Computed values

## GeAsSe in No. 12, evaluated at temperature T = 300 K
r2SCAN+rVV10 results
frequency at 50% cumulative lattice thermal conductivity for 100 nm grains: 62 cm⁻¹
frequency at 90% cumulative lattice thermal conductivity for 100 nm grains: 117 cm⁻¹

## Nb4Ti3BaO17 in No. 63
r²SCAN results
remark: has imaginary modes
high-frequency dielectric constant: 5.44
real part of the refractive index: 2.33
birefringence magnitude: 0.053
sub-gap reflectivity R: 0.160
electronic polarisability: 45.0 Å³ per formula unit
highest polar LO phonon frequency: 911 cm⁻¹

## InSiSe3 in No. 162, evaluated at temperature T = 600 K
r2SCAN+rVV10 results
median group speed of heat-carrying modes in the direction of best heat conduction: 2.0 km/s
median relaxation time τ of the heat carriers in the direction of maximum thermal conductivity: 7.7 ps

## Ru2Ca4O9 in No. 14
r2SCAN and HSE06 results
high-frequency dielectric constant: 5.21
ionic dielectric constant: 14.5
real part of the refractive index: 2.28
birefringence magnitude: 0.078
sub-gap reflectivity R: 0.153
electronic polarisability: 25.6 Å³ per formula unit